Within EAM (force field), Fe3CoPt2 [P3m1] (remark: without LO-TO splitting) is found to have an ω_max(Γ) of 291 cm⁻¹.